DFT results

DFT-r2SCAN predicts that the point defect Ti_Zr (site 4 of 4) in Zr₅Te₆ (zirconium telluride) (No. 164) (1 in 15) has a ΔE_sub of 0.6 eV. DFT-r2SCAN predicts that the neutral point defect v_Sr (site 2 of 2) in Sr₃VN₃ (strontium vanadium nitride) (No. 63) (28-atom cell) has a total magnetic moment per cell of 2 μB and a maximum site-projected spin moment of 0.498 μB. DFT-PBEsol gives the point defect Li_Ta in TaSi₂ (tantalum silicide) (No. 153) (1 in 9) a ΔE_sub of 2.2 eV. PET-OMat-S (machine-learned potential) gives the (110) surface of WIr (P4/mmm) (7.8 Å film) a surface energy σ of 3.3 J/m². PET-OMAD-S (machine-learned potential) predicts that Ge₂Si₂Y₃ (No. 2) has a cell volume per atom of 21 Å³ per atom. DFT (LDA) predicts that the (0 0 1) surface of cotunnite Cl₂Pb (No. 62) (14.9 Å film) has an electron affinity χ of 4.3 eV. DFT (LDA) predicts that Ag substituting for Zn (next to 4 Nb and 8 Zn) in ZrNbZn6 (P4/mmm) (1 in 24) has a density of states within about 0.4 eV of the Fermi energy of 0.582 states/eV per atom. DFT-r2SCAN gives the Sr-Mg-Ga compound SrMgGa₄ (No. 191) a density of states within about 0.2 eV of the Fermi energy of 0.419 states/eV per atom. DFT (LDA) predicts that the (1 0 0) surface of Sc-Co-In compound Sc₅Co₂In₄ (No. 55) (3.7 Å film) has a total magnetic moment per atom of 0.0 Bohr magnetons per atom. TASK predicts that a sheet of CoTe (cobalt telluride) (No. 129) (4 layers) has an E_vac − EF of 3.9 eV. DFT-PBEsol predicts that the (0 1 0) surface of PbSnS₂ (lead tin sulfide) (No. 12) (4.1 Å film) has an electron affinity χ of 3.3 eV. DFT-r2SCAN gives Mg2ZrO4 (C2/m) a direction-averaged hole mass mh (harmonic mean) of 0.992 m0. SevenNet-l3i5 (machine-learned potential) predicts that the point defect Fe_Ge in A15 Cr₃Ge (1 in 8) has a ΔE_sub of 0.9 eV. optB88-vdW gives the (001) surface of PdAg2 (Pnma) (18.1 Å film) a density of states within about 0.2 eV of the Fermi energy of 0.336 states/eV per atom. HISS predicts that the (1 1 0) surface of Ti-Au-In compound Ti₄AuIn₃ (No. 123) (8.3 Å film) has a calculated band gap of 0.0 eV. r2SCAN+D3(BJ)-ATM gives the point defect S_O (site 3 of 3) in Y₂V₂O₇ (yttrium vanadium oxide) (No. 12) (1 in 21) (remark: doubtful: the cells may differ in a second way, such as a distortion that only some of them made, so their differences needn't come from the stated change) a ΔE_sub of 3.0 eV.